The reaction O-H* + Ti(OiPr)4 → O-Ti(OiPr)3* + iPrOH (first ligand exchange) on hydroxylated ZnO(101̄0) (wurtzite) with 3.0 terminal OH, 3.0 bridging OH and 3.0 H₂O per square nanometre (A = 1.34 nm² per surface cell) was studied in HSE06-D3(BJ)//r²SCAN+rVV10 (remark: not checked against measurements), where its adsorption energy before reaction (negative if bound) equals -1.51 eV, its energy change on going from the separated reactants to the separated products equals -0.08 eV, its reaction energy ΔE, separated reactants → separated products, at the most favorable site found equals -1.02 eV, its energy of reaction from isolated reactants to adsorbed products, before any product desorbs equals -1.23 eV and its E_des (product) equals 1.15 eV. The reaction Si-Si + HCl → Si-Cl + H-Si of one molecule with one Si-Si bond in SiN:H (Si-rich, amorphous, H content 13 at.%, model Si₅₂N₅₆H₁₆) (one 2.43 Å target bond screened for a low TS, attacked Si coordinated by 3 N and 1 Si, leaving Si coordinated by 1 H, 2 N and 1 Si at 106°, 110° and 117° to the bond) was studied in r²SCAN+rVV10 (remark: not checked against measurements; the glass is a bond-switching model), where its energy of the molecular precursor state relative to the gas-phase molecule plus the empty glass equals -0.46 eV.